First-principles data

Compound; Space group; Case; lab value; Functional; Remark; Static dielectric constant
CaHgO2; P6_3/mmc; -; -; GGA-PBEsol; -; 7.8
AlCuTe4Zn2; I-42m; -; -; GGA-PBEsol; doubtful; 11.6
BBaSe3; P1; lattice parameters set to BaBS3 values; -; r²SCAN; -; 9.1
ordered Hf0.5Zr0.5O2; Pc; +1% biaxial strain parallel to (001); Hf0.5Zr0.5O2 (alloy): static permittivity = 61 (10 nm film, 1 kHz, zero bias, oxygen-deficient (0.1 s ozone dose), mixed orthorhombic/tetragonal, small-signal capacitance); r²SCAN; -; 24.8
ordered Sc0.5In0.5N; Pmmn; -; -; GGA-PBEsol; -; 42.0
Al2Se3SrTe; Aem2; -; -; r²SCAN; -; 9.6
LuMgNO; P4/mmm; +2% biaxial strain in the (110) plane; -; GGA-PBEsol; doubtful; 64.6
4H-carborundum; -; -; static permittivity = 9.7 (4H, 300 K); GGA-PBEsol; -; 10.6
CsO2Tl; R-3m; -0.75% biaxial strain parallel to (0001); -; GGA-PBEsol; -; 16.5
CaLaLiS3; C2/m; -; -; r²SCAN; -; 16.0
beta-hafnium molybdate; -; +2% biaxial strain parallel to (001); -; r²SCAN; -; 13.6
Cl3Li7O2; I4/mmm; under 3 GPa; -; GGA-PBEsol; -; 13.6
La2S2Te; Immm; -; -; GGA-PBEsol; -; 13.5
Ca4PbTe5; I4/mmm; under 0.5 GPa; -; r²SCAN; -; 24.2
LaNbS4; I4_1/a; -; -; r²SCAN; -; 21.1
CLiLuO6Si; R3; -; -; r2SCAN+D3(BJ)-ATM; -; 10.0
Cl6InMgTl; P312; -; -; GGA-PBEsol; -; 9.2
ordered Al0.25Ga0.75N; Pmm2; -; -; r²SCAN; -; 9.4
Mg4InGaNb2N8; Pm; -; -; GGA-PBEsol; -; 11.4
CdF6GaIn; P312; -; -; r²SCAN; -; 11.7
ordered Cd0.4Zn0.6S0.4Se0.6; Imm2; uniaxial strain ε = -1.5% along [010]; -; r²SCAN; -; 9.5
caesium silver antimony chloride double perovskite; Fm-3m; -; -; GGA-PBEsol; -; 12.7
Ca2SeF2; I4/mmm; -; -; GGA-PBEsol; doubtful: it relaxed to a cell whose proportions differ from the given one's by over 8%; 15.5
Al5AsGaP5; Cm; -1% biaxial strain parallel to (001); -; r²SCAN; -; 9.9